Calculated properties

crystal  space group  system  functional  calculated energy gap [eV]
Mo2S2SeTe  P3m1  -  HSE06 hybrid DFT  0.80
Re1 S4 W1  P-6m2  fixed WReSe4 cell  rSCAN  0.00